DFT results

| compound | symmetry | system | method | remark | ΔE_sub [eV] |
|---|---|---|---|---|---|
| LaAl2Ge2 | P-3m1 | Sb substituting for Ge, 1 in 12 | PET-OMat-S (machine-learned potential) | - | 0.4 |
| WMo₃S₂Se₆ | Cm | Bi_Mo center (site 1 of 3), 1 of 6 replaced | PBE | doubtful: it includes the strain energy of another functional's geometry | 5.2 |